Calculated properties

According to DFT (r2SCAN), LiCa2InO4 (P2/m) has a mean Bader charge (Li) of 0.91 e, a mean Bader charge (Ca) of 1.52 e, a mean Bader charge (In) of 1.83 e and a mean Bader charge (O) of -1.45 e.
At the DFT (r2SCAN) level, K3NaZr2O6 (C2/m) shows a hole mass (at 17° from [10−1]) of 2.3 m_e, a hole mass (along b) of 5.2 m_e and a hole mass (at 10° from [101]) of 7.8 m_e.
According to DFT (r2SCAN), Ni2CuZn9 (P-1) has an interband ε2 (3 eV) of 15 and an interband ε2 (5 eV) of 6.1.
At the DFT (r2SCAN) level, Sr3Ga10GeO20 (C2/m) shows a hole mass (along b) of 1.6 m_e, a hole mass (at 35° from [101]) of 22 m_e and a hole mass (at 21° from [10−1]) of 39 m_e.